DFT results

Rh6NiMo5 (Immm)
functional: r²SCAN
C_abs/V of a small sphere in water (400–700 nm): 7.0 μm²/μm³
C_abs/V of a small sphere in water (700–1350 nm): 2.2 μm²/μm³

GdCsTeS (P-6m2)
functional: r2SCAN+rVV10
heat of formation: -1.86 eV atom⁻¹

MnBa2F6 (P-3m1)
functional: r2SCAN+U shifted to the HSE06 gap
threshold energy for direct absorption of 1 per micrometer: 6.32 eV
theoretical E_onset − E_g: 0.38 eV
threshold energy for direct absorption of 10 per micrometer: 9.12 eV
direct-transition absorption coefficient α(589 nm): 0.00 per μm
photovoltaic efficiency limit of a 0.5 μm film from direct optical transitions: 0.0 %

C12H17NO4 (C2/c)
functional: r2SCAN+rVV10
E(VB) − E(VB−1): 0.00 eV

Au2Cs2SeS (Amm2)
functional: r2SCAN+SOC
VB spin splitting: 0.00 meV
spin-splitting energy ΔE (CB): 0.00 meV

Ga2Pd4MgY (P4/mmm)
functional: r²SCAN
reflectivity for light of wavelength 450 nm: 39 %
reflectivity for light of wavelength 550 nm: 46 %
reflectivity for light of wavelength 633 nm: 47 %
reflectivity for light of wavelength 650 nm: 50 %

Pt2Pd2RhFe (Pmc21)
functional: r²SCAN
Drude plasma frequency: 4.31 eV
rms band velocity at the Fermi level: 3.58 ×10⁵ m/s
resistivity–mean free path product (ρλ): 11.3 ×10⁻¹⁶ Ω m²
ω_p,min: 3.82 eV
maximum plasma frequency: 4.78 eV
electrical resistivity times electron mean free path (ρ·λ) for transport along the best axis: 9.13 ×10⁻¹⁶ Ω m²

AlGaZnTi (Pmmm)
functional: r²SCAN
mean interband ε″ (800–2500 nm): 13

Cr6CaGe6 (Amm2)
functional: r²SCAN
principal component of the electric field gradient at the calcium site: 0.42 ×10²¹ V/m²
EFG asymmetry parameter η at the Ca site: 0.32
magnitude of e²qQ/h at the Ca site: 0.413 MHz
position of the highest-frequency peak in the calcium NQR spectrum: 0.088 MHz

IrTiZr (Pnma)
functional: r²SCAN
reflectivity for light of wavelength 450 nm: 45 %
reflectivity for light of wavelength 550 nm: 48 %
reflectivity for light of wavelength 633 nm: 53 %
reflectivity for light of wavelength 650 nm: 52 %

ScPdAu6 (C2/m)
functional: r²SCAN
stiffness coefficient c44: 27.4 GPa
stiffness coefficient c55: 29.3 GPa
stiffness coefficient c66: 49.5 GPa
stiffness coefficient c15: -13.3 GPa
stiffness coefficient c25: 8.0 GPa
stiffness coefficient c35: 17.2 GPa

Ta3YO9 (P21/m)
functional: r²SCAN
bulk modulus K: 149 GPa

YCaIO6 (P-31c)
functional: r2SCAN shifted to the HSE06 gap
threshold energy for direct absorption of 1 per micrometer: 5.00 eV
theoretical E_onset − E_g: 0.33 eV
threshold energy for direct absorption of 10 per micrometer: 5.55 eV
direct-transition absorption coefficient α(589 nm): 0.00 per μm
photovoltaic efficiency limit of a 0.5 μm film from direct optical transitions: 0.0 %

BiAu6PtBa2 (C2/m)
functional: r²SCAN
lightness (L*): 80
CIELAB a* (+ red, − green): 0.00
b* value: 6
chroma (C*_ab): 6

Si2CN4 (Aea2)
functional: r²SCAN
electron effective mass along b: 0.66 m_0
electron m* (∥ c): 0.94 m_0
electron m* (∥ a): 7.0 m_0

IrRh5Cr2 (Amm2)
functional: r²SCAN
density of states at the Fermi level with spin-orbit coupling: 0.98 per eV per atom
SOC-corrected cohesive energy: 5.10 eV atom⁻¹

AgCuLa2 (Pmn21)
functional: r²SCAN
mean Bader charge on lanthanum atoms: 1.19 e
mean Bader charge on copper atoms: -1.10 e
mean Bader charge on silver atoms: -1.27 e

RbRuHF6 (P1)
functional: r²SCAN
energy above the hull (EAH): 32 meV per atom
cohesive energy: 3.82 eV atom⁻¹
theoretical density: 3.64 g/cm³

ZnPt3O6 (Cmmm)
functional: r²SCAN
mean Bader basin volume V_Bader of Zn: 9.6 Å3
mean Bader basin volume V_Bader of Pt: 14.3 Å3
mean Bader basin volume V_Bader of O: 10.0 Å3

Li6MgPb2 (P-3m1)
functional: r²SCAN
minimum Li–Li interatomic distance: 2.74 Å
shortest Li–Mg bond length: 2.79 Å
shortest Li–Pb bond length: 2.86 Å

Y2NBrCl (P3m1)
functional: r2SCAN+rVV10
average volume per atom: 21.3 Å³ per atom

Ba2AgP2O8 (C2/m)
functional: r²SCAN
principal component of the electric field gradient at the phosphorus site: -1.91 ×10²¹ V/m²
EFG asymmetry parameter η at the P site: 0.93

CsSrF3 (R-3c)
functional: r²SCAN
average electron effective mass: 0.47 m_0

AgGaAt4 (I-4)
functional: r2SCAN shifted to the HSE06 gap+SOC
n(0): 2.48
optical dielectric constant: 6.14
n(589 nm): 2.89
birefringence Δn at long wavelengths: 0.018
589 nm birefringence: 0.065
threshold energy for direct absorption of 1 per micrometer: 1.51 eV

ScCuKF6 (C2)
functional: r²SCAN
heat of formation: -3.17 eV atom⁻¹

Ba2CaZn (P4/mmm)
functional: r²SCAN
average volume per atom: 43.7 Å³ per atom

Ti2NbB6 (P6/mmm)
functional: r²SCAN
minimum B–B interatomic distance: 1.73 Å
shortest Ti–B bond length: 2.39 Å
shortest Nb–B bond length: 2.41 Å

CsRuSe2 (C2/c)
functional: r2SCAN+rVV10
magnetic moment: 0.00 μ_B/atom

V6Fe4Cu3O24 (P1)
functional: r2SCAN+U
saturation magnetisation μ_0M_s: 0.025 T

SrTiVO5 (C2/c)
functional: r2SCAN+U
Ti 3d orbital occupancy per atom: 1.9
VBM-referenced center of mass of the occupied Ti 3d partial DOS: -5.29 eV
V 3d orbital occupancy per atom: 3.0
VBM-referenced center of mass of the occupied V 3d partial DOS: -4.46 eV
O 2p orbital occupancy per atom: 5.0
VBM-referenced center of mass of the occupied O 2p partial DOS: -4.53 eV

PtNiLiO4 (Imma)
functional: r2SCAN+U
shortest Ni–O bond length: 1.92 Å
shortest Li–O bond length: 1.94 Å
shortest Pt–O bond length: 2.00 Å

PbGaTeO6 (P-31c)
functional: r²SCAN
reflectivity for light of wavelength 450 nm: 19 %
reflectivity for light of wavelength 550 nm: 15 %
reflectivity for light of wavelength 633 nm: 16 %
reflectivity for light of wavelength 650 nm: 16 %